{"compound": "TiSb2", "space_group": "I4/mcm", "system": "r2SCAN-optimized geometry", "method": "LAK", "ρ₀λ product along a (constant mean free path approximation) [×10⁻¹⁶ Ω m²]": 77.6, "ρλ along the c axis at constant λ [×10⁻¹⁶ Ω m²]": 60.9, "constant-mean-free-path ρλ (harmonic mean over the three principal axes) [×10⁻¹⁶ Ω m²]": 71.1}
{"compound": "In4PbBi3", "space_group": "I4/mcm", "system": "r2SCAN-optimized geometry", "method": "LAK", "remark": "without dispersion, so weakly bound layers or chains may lie too far apart", "ρ₀λ product along a (constant mean free path approximation) [×10⁻¹⁶ Ω m²]": 17.8, "ρλ along the c axis at constant λ [×10⁻¹⁶ Ω m²]": 58.1, "constant-mean-free-path ρλ (harmonic mean over the three principal axes) [×10⁻¹⁶ Ω m²]": 23.2}
{"compound": "Ba3Pb5", "space_group": "Cmcm", "system": "geometry optimized at the r²SCAN level, axis convention b < a < c", "method": "HSE", "ρ₀λ product along a (constant mean free path approximation) [×10⁻¹⁶ Ω m²]": 46.7, "ρ₀λ product along b (constant mean free path approximation) [×10⁻¹⁶ Ω m²]": 33.8, "ρλ along the c axis at constant λ [×10⁻¹⁶ Ω m²]": 36.9, "constant-mean-free-path ρλ (harmonic mean over the three principal axes) [×10⁻¹⁶ Ω m²]": 38.4}
{"compound": "CaPdCd", "space_group": "Pnma", "system": "geometry optimized at the r²SCAN level, axis convention b < a < c", "method": "HSE", "ρ₀λ product along a (constant mean free path approximation) [×10⁻¹⁶ Ω m²]": 16.4, "ρ₀λ product along b (constant mean free path approximation) [×10⁻¹⁶ Ω m²]": 13.8, "ρλ along the c axis at constant λ [×10⁻¹⁶ Ω m²]": 15.0, "constant-mean-free-path ρλ (harmonic mean over the three principal axes) [×10⁻¹⁶ Ω m²]": 15.0}
{"compound": "SrAg2Si2", "space_group": "I4/mmm", "method": "GGA-PBEsol", "remark": "not checked against measurements", "ρ₀λ product along a (constant mean free path approximation) [×10⁻¹⁶ Ω m²]": 16.9, "ρλ along the c axis at constant λ [×10⁻¹⁶ Ω m²]": 12.4, "directionally averaged resistivity–mean free path product, constant-λ approximation [×10⁻¹⁶ Ω m²]": 15.1}
{"compound": "IrPdB", "space_group": "Fdd2", "system": "at the r2SCAN equilibrium geometry, lattice constants ordered c < a < b", "method": "HSE", "ρ₀λ product along a (constant mean free path approximation) [×10⁻¹⁶ Ω m²]": 15.0, "ρ₀λ product along b (constant mean free path approximation) [×10⁻¹⁶ Ω m²]": 32.5, "ρλ along the c axis at constant λ [×10⁻¹⁶ Ω m²]": 14.8, "constant-mean-free-path ρλ (harmonic mean over the three principal axes) [×10⁻¹⁶ Ω m²]": 18.2}
{"compound": "LaAuIn", "space_group": "P-62m", "system": "r2SCAN structure", "method": "HSE", "ρ₀λ product along a (constant mean free path approximation) [×10⁻¹⁶ Ω m²]": 42.3, "ρλ along the c axis at constant λ [×10⁻¹⁶ Ω m²]": 15.4, "constant-mean-free-path ρλ (harmonic mean over the three principal axes) [×10⁻¹⁶ Ω m²]": 26.8}
{"compound": "SrAu2Ga2", "space_group": "P4/nmm", "system": "r2SCAN-optimized geometry", "method": "r²SCAN", "ρ₀λ product along a (constant mean free path approximation) [×10⁻¹⁶ Ω m²]": 10.7, "ρλ along the c axis at constant λ [×10⁻¹⁶ Ω m²]": 31.3, "constant-mean-free-path ρλ (harmonic mean over the three principal axes) [×10⁻¹⁶ Ω m²]": 13.7}
{"compound": "LiNi2Si", "space_group": "Fm-3m", "method": "TASK", "remark": "not checked against measurements", "ρ₀ × λ, isotropic constant electron mean free path [×10⁻¹⁶ Ω m²]": 6.27}
{"compound": "Pd4S", "space_group": "P-421c", "system": "r2SCAN structure", "method": "GGA-PBEsol", "ρ₀λ product along a (constant mean free path approximation) [×10⁻¹⁶ Ω m²]": 18.1, "ρλ along the c axis at constant λ [×10⁻¹⁶ Ω m²]": 34.0, "constant-mean-free-path ρλ (harmonic mean over the three principal axes) [×10⁻¹⁶ Ω m²]": 21.4}
{"compound": "SrHgSn", "space_group": "P63mc", "system": "r2SCAN structure", "method": "GGA-PBEsol", "ρ₀λ product along a (constant mean free path approximation) [×10⁻¹⁶ Ω m²]": 63.4, "ρλ along the c axis at constant λ [×10⁻¹⁶ Ω m²]": 95.8, "constant-mean-free-path ρλ (harmonic mean over the three principal axes) [×10⁻¹⁶ Ω m²]": 71.4}
{"compound": "Ta5Sb4", "space_group": "I4/m", "system": "r2SCAN-optimized geometry", "method": "HSE", "ρ₀λ product along a (constant mean free path approximation) [×10⁻¹⁶ Ω m²]": 29.4, "ρλ along the c axis at constant λ [×10⁻¹⁶ Ω m²]": 20.6, "constant-mean-free-path ρλ (harmonic mean over the three principal axes) [×10⁻¹⁶ Ω m²]": 25.8}
{"compound": "Y2Rh3Ge", "space_group": "R-3m", "method": "LAK", "remark": "not checked against measurements", "ρ₀λ product along a (constant mean free path approximation) [×10⁻¹⁶ Ω m²]": 19.9, "ρλ along the c axis at constant λ [×10⁻¹⁶ Ω m²]": 8.28, "directionally averaged resistivity–mean free path product, constant-λ approximation [×10⁻¹⁶ Ω m²]": 13.6}
{"compound": "Sc3Rh5B2", "space_group": "P4/mbm", "system": "r2SCAN-optimized geometry", "method": "LAK", "ρ₀λ product along a (constant mean free path approximation) [×10⁻¹⁶ Ω m²]": 30.2, "ρλ along the c axis at constant λ [×10⁻¹⁶ Ω m²]": 10.5, "constant-mean-free-path ρλ (harmonic mean over the three principal axes) [×10⁻¹⁶ Ω m²]": 18.6}
{"compound": "HfOsSi", "space_group": "Ima2", "system": "at the r2SCAN equilibrium geometry, lattice constants ordered c < a < b", "method": "r2SCAN + spin-orbit coupling", "ρ₀λ product along a (constant mean free path approximation) [×10⁻¹⁶ Ω m²]": 17.5, "ρ₀λ product along b (constant mean free path approximation) [×10⁻¹⁶ Ω m²]": 70.7, "ρλ along the c axis at constant λ [×10⁻¹⁶ Ω m²]": 58.9, "constant-mean-free-path ρλ (harmonic mean over the three principal axes) [×10⁻¹⁶ Ω m²]": 34.0}
{"compound": "Ir5Sn7", "space_group": "I4mm", "system": "r2SCAN-optimized geometry", "method": "LAK", "ρ₀λ product along a (constant mean free path approximation) [×10⁻¹⁶ Ω m²]": 27.9, "ρλ along the c axis at constant λ [×10⁻¹⁶ Ω m²]": 55.4, "constant-mean-free-path ρλ (harmonic mean over the three principal axes) [×10⁻¹⁶ Ω m²]": 33.4}
{"compound": "SrRu2Ge2", "space_group": "I4/mmm", "system": "r2SCAN-optimized geometry", "method": "r2SCAN + spin-orbit coupling", "ρ₀λ product along a (constant mean free path approximation) [×10⁻¹⁶ Ω m²]": 24.7, "ρλ along the c axis at constant λ [×10⁻¹⁶ Ω m²]": 29.6, "constant-mean-free-path ρλ (harmonic mean over the three principal axes) [×10⁻¹⁶ Ω m²]": 26.2}
{"compound": "LaNiSn2", "space_group": "Cmcm", "system": "at the r2SCAN equilibrium geometry, lattice constants ordered a < c < b", "method": "LAK", "ρ₀λ product along a (constant mean free path approximation) [×10⁻¹⁶ Ω m²]": 16.6, "ρ₀λ product along b (constant mean free path approximation) [×10⁻¹⁶ Ω m²]": 23.8, "ρλ along the c axis at constant λ [×10⁻¹⁶ Ω m²]": 15.6, "constant-mean-free-path ρλ (harmonic mean over the three principal axes) [×10⁻¹⁶ Ω m²]": 18.0}
{"compound": "NbSiAs", "space_group": "P4/nmm", "system": "r2SCAN structure", "method": "GGA-PBEsol", "ρ₀λ product along a (constant mean free path approximation) [×10⁻¹⁶ Ω m²]": 44.1, "ρλ along the c axis at constant λ [×10⁻¹⁶ Ω m²]": 57.7, "constant-mean-free-path ρλ (harmonic mean over the three principal axes) [×10⁻¹⁶ Ω m²]": 47.9}
{"compound": "C15 ZrMo2", "space_group": "Fd-3m", "method": "RPBE", "remark": "not checked against measurements", "ρ₀ × λ, isotropic constant electron mean free path [×10⁻¹⁶ Ω m²]": 12.1}
{"compound": "Ni3Bi2Se2", "space_group": "C2/m", "system": "r2SCAN structure, axes c < b < a", "method": "LAK", "constant-mean-free-path ρλ (harmonic mean over the three principal axes) [×10⁻¹⁶ Ω m²]": 22.7}
{"compound": "CuTe2", "space_group": "Pa-3", "system": "r2SCAN-optimized geometry", "method": "GGA-PBEsol", "ρ₀ × λ, isotropic constant electron mean free path [×10⁻¹⁶ Ω m²]": 20.1}
{"compound": "RhBi2", "space_group": "P21/c", "system": "r2SCAN structure, axes b < a < c", "method": "LAK", "constant-mean-free-path ρλ (harmonic mean over the three principal axes) [×10⁻¹⁶ Ω m²]": 66.8}
{"compound": "ScNi2Si2", "space_group": "I4/mmm", "method": "GGA-PBEsol", "remark": "not checked against measurements", "ρ₀λ product along a (constant mean free path approximation) [×10⁻¹⁶ Ω m²]": 11.1, "ρλ along the c axis at constant λ [×10⁻¹⁶ Ω m²]": 6.48, "directionally averaged resistivity–mean free path product, constant-λ approximation [×10⁻¹⁶ Ω m²]": 8.97}